Simulation summary

Compound & Space group & Case & Method & Remark & Result \\
\hline
CuNi$_9$Ta$_2$ & P4/mmm, No. 123 & - & r2SCAN & - & A^U 0.82 \\
a-Sr$_{0.8}$Hf$_{0.2}$O$_{1.2}$/GaN & - & - & r²SCAN with hybrid band edges & a learned potential made the glass; this method missed its lab check & valence band offset (barrier for holes) 0.157 eV \\
SrLaCuTe3 & Cmcm & - & r²SCAN+rVV10 and r²SCAN & - & effective mass of the hole polaron 1.1 m₀ \\
orthorhombic TaLaO$_4$ & - & substitutional tungsten on the tantalum site, at the chemical potential limit most favorable to the defect & r²SCAN with HSE06 band edges & further charges may be stable; The perfect crystal gains by a distortion that a defect or a carrier set off in another calculation, so it is probably unstable at 0 K, and these numbers are for the undistorted form & formation energy at the VBM for charge state +1 -3.36 eV; formation energy at the VBM for charge state 0 0.58 eV; formation energy at the VBM for charge state -1 4.76 eV \\
beta-Si3N4 & P63/m & Er on Si's site & r²SCAN with HSE06 band edges & 4f levels left out & (0/-1) CTL above the VBM 0.68 eV; (0/-1) CTL below the CBM 5.09 eV \\
S-Ga glass (19 at.% Ga, balance S) & - & - & r²SCAN with HSE06's shift & - & computed E$_{Tauc}$ 2.432 eV \\
As$_2$Se$_2$S & R$\bar{3}$m, No. 166 & free carriers (electrons) & HSE06+SOC & - & 300 K Seebeck coefficient when doped to 1e+21 carriers per cubic centimeter -37 μV K⁻¹ \\
FePbKOF$_6$ & P2$_1$/m, No. 11 & - & r²SCAN+U & - & conduction-band density-of-states effective mass 14 m₀; conduction band effective density of states N$_c$ at 300 K 1.3e+21 per cm³; separation between the lowest conduction band and the next one of the same spin 0.01 eV; effective mass of holes 2.7 m₀; DOS effective mass m*$_{DOS}$ (holes) 3.6 m₀; 300 K effective density of valence-band states N$_V$ 1.7e+20 per cm³ \\
perovskite KMgF3 & Pm-3m & V on Mg's site & r²SCAN with HSE06 band edges & - & (+3/+2) CTL above the VBM 0.47 eV; (+3/+2) CTL below the CBM 9.14 eV; (+2/+1) CTL above the VBM 2.64 eV; (+2/+1) CTL below the CBM 6.97 eV; (+1/0) CTL above the VBM 5.41 eV; (+1/0) CTL below the CBM 4.20 eV \\
TiCaTeO$_6$ & P312, No. 149 & tellurium on the titanium site, at the chemical potential limit most favorable to the defect & r²SCAN with HSE06 band edges & further charges may be stable & formation energy at the VBM for charge state +2 -4.49 eV; formation energy at the VBM for charge state +1 -1.30 eV; formation energy at the VBM for charge state 0 1.55 eV \\
MoNa$_3$O$_3$F$_3$ & R3, No. 146 & - & r2SCAN & - & root-mean-square displacement of Na along one axis at 298 K 0.118 angstrom; root-mean-square displacement of Mo along one axis at 298 K 0.085 angstrom; root-mean-square displacement of O along one axis at 298 K 0.116 angstrom; root-mean-square displacement of F along one axis at 298 K 0.115 angstrom \\
Y2CuAu & Amm2 & 197Au Mössbauer spectrum & r2SCAN & - & electric quadrupole splitting at the gold nucleus 2.68 mm/s; electric field gradient V$_{zz}$ at Au 23.3 ×10²¹ V/m²; EFG asymmetry parameter η at the Au site 0.74 \\
Ruddlesden–Popper Ti$_2$Sr$_3$O$_7$ & - & substitutional aluminum on the titanium site, at the chemical potential limit most favorable to the defect & r²SCAN with HSE06 band edges & - & formation energy at the VBM for charge state +1 0.34 eV; formation energy at the VBM for charge state 0 0.98 eV \\
CaMg2(PO4)2 & P-3 & at 600 K & r2SCAN & - & κ$_L$ along a in a single 100 nm grain 1.9 W m-1 K-1; lattice thermal conductivity κ$_L$ of an individual 100 nm crystallite along the b axis 1.9 W m-1 K-1; phonon thermal conductivity in the c direction inside one 100 nm grain 1.7 W m-1 K-1 \\
PtRb$_2$I$_6$ & Fm$\bar{3}$m, No. 225 & holes in the valence band & HSE06+SOC & - & 900 K Seebeck coefficient when doped to 1e+18 carriers per cubic centimeter 95 μV K⁻¹; 900 K Seebeck coefficient when doped to 1e+19 carriers per cubic centimeter 546 μV K⁻¹; 900 K Seebeck coefficient when doped to 1e+20 carriers per cubic centimeter 368 μV K⁻¹; 900 K Seebeck coefficient when doped to 1e+21 carriers per cubic centimeter 185 μV K⁻¹ \\
RbNa2Hg2Br7 & Imm2 & - & r²SCAN+rVV10 & - & EFG asymmetry parameter η at the Rb site 0.20 \\